Q: What does GGA-PBEsol give for CsK5Sb2 (P3m1, trigonal) (remark: doubtful)?
A: The hole effective mass (harmonic mean over directions) is 1.606 m0.

Q: What does TASK give for scandium arsenate (P21/c, monoclinic)?
A: The effective mass of electrons is 0.59 m0.